Crystal & Symmetry & Functional & Mean Bader basin volume (Rb) [Å³] & Mean Bader basin volume (Cu) [Å³] & Mean Bader basin volume (Zr) [Å³] & Mean Bader basin volume (Te) [Å³] \\
\hline
monoclinic ZrCuRbTe₃ & #11 & r2SCAN+rVV10 & 28.6 & 15.4 & 15.0 & 42.2 \\